Task: estimate the r²SCAN on HSE06 geometries result for a B-on-N antisite defect in BN in F-43m, no. 216 (charge +3, spin 1/2, about C1 symmetry, nucleus: N with 5 B at 1.58 to 1.71 Å, 1.7 Å from the atom with the most spin) (remark: this charge is never the stable one; in a test radical the isotropic part was over 25% off the all-electron value).
Answer: isotropic part of the nitrogen-14 hyperfine tensor 9.19 MHz and dipolar hyperfine coupling T of ¹⁴N (A∥ = A_iso + 2T) 2.46 MHz

Task: estimate the PBEsol on HSE06 geometries result for a pair made of B substituting for Al and Zr substituting for Al in wurtzite AlN in P6_3mc, no. 186 (charge -1, spin 1, about Cs symmetry, nucleus: N with 1 B at 1.45 Å, 2 Al at 1.91 Å and 1 Zr at 2.13 Å, 2.13 Å from the atom with the most spin) (remark: sensitive to the k-mesh).
Answer: isotropic part of the nitrogen-14 hyperfine tensor 9.53 MHz, dipolar hyperfine coupling T of ¹⁴N (A∥ = A_iso + 2T) 1.17 MHz and net spin within the atom's Voronoi cell 0.077 electrons

Q: What does HSE06 give for a pair made of B substituting for Ga and Zn substituting for Ga in wurtzite GaN (charge 0, spin 1/2, about C1 symmetry, nucleus: N with 4 Ga at 1.94 to 1.96 Å, 2.98 Å from the atom with the most spin)?
A: The isotropic part of the nitrogen-14 hyperfine tensor is 4.82 MHz, the dipolar hyperfine coupling T of ¹⁴N (A∥ = A_iso + 2T) is 2.47 MHz, the quadrupolar coupling constant C_Q for nitrogen-14 is -0.12 MHz, the quadrupolar asymmetry parameter η_Q is 0.33, the net spin within the atom's Voronoi cell is 0.043 electrons and the N_s↑ − N_s↓ in the atom's PAW sphere is 0.002 electrons.